A (010)-oriented surface of MoVAs4 (Cm) (9.8 Å thin film) was studied in HSE12s (remark: doubtful: it includes the strain energy of another functional's geometry), where its E_surf equals 1.54 J/m2.
Within PBEsol, a (11-20)-oriented surface of GaRaAs (P3m1) (13.1 Å thin film) is found to have an E_surf of 0.45 J/m2.
Within PBEsol, a (010)-oriented surface of Bi3AsTe3 (P21/m) (10.8 Å thin film) is found to have an E_surf of 0.41 J/m2.
The (101) surface of TiW4 (I4/m) (8.6 Å film) was studied in HSE06 (remark: doubtful: it includes the strain energy of another functional's geometry), where its E_surf equals 3.76 J/m2.
Within r²SCAN+rVV10, a (001)-oriented surface of IrRu (Pmma) (18.8 Å thin film) (remark: doubtful: it includes the strain energy of another functional's geometry) is found to have an E_surf of 3.32 J/m2.
Within PET-MAD-S 1.6 (machine-learned potential), the (100) surface of Sc4AsTe3 (I4/mmm) (14.2 Å film) is found to have an E_surf of 0.36 J/m2.
Within PET-OMAD-S (machine-learned potential), a (10-10)-oriented surface of AlPd4YMg2 (R-3m) (6.5 Å thin film) is found to have an E_surf of 1.34 J/m2.
Within r²SCAN+D3(BJ)-ATM, a (11-20)-oriented surface of ScYCS (R3m) (5.3 Å thin film) is found to have an E_surf of 2.06 J/m2.
Within r2SCAN, a (010)-oriented surface of Mo4Nb (Fmmm) (9.0 Å thin film) is found to have an E_surf of 2.88 J/m2.
Within SevenNet-l3i5 (machine-learned potential), the (010) surface of BaAgBiSe3 (P21/m) (6.4 Å film) is found to have an E_surf of 0.39 J/m2.
The (100) surface of Ni2SnSb (Pbcm) (7.9 Å film) was studied in LDA (remark: doubtful: it includes the strain energy of another functional's geometry), where its E_surf equals 1.51 J/m2.
Within LDA, a (010)-oriented surface of SnHfGe2O8 (Cmmm) (9.9 Å thin film) (remark: doubtful: it includes the strain energy of another functional's geometry) is found to have an E_surf of 1.53 J/m2.
Within PBEsol, a (100)-oriented surface of PdNb2Si2 (P4/mbm) (19.1 Å thin film) is found to have an E_surf of 2.64 J/m2.
A (11-20)-oriented surface of Sc4GaC2Bi (P-6m2) (6.7 Å thin film) was studied in HSE06 (remark: doubtful: it includes the strain energy of another functional's geometry), where its E_surf equals 1.37 J/m2.
The (11-20) surface of Sc2SeS (R3m) (5.5 Å film) was studied in PET-OMat-S (machine-learned potential), where its E_surf equals 0.99 J/m2.
The (010) surface of PuOsB4 (Cmmm) (9.4 Å film) was studied in PBEsol+SOC (remark: not the ground state), where its E_surf equals 2.94 J/m2.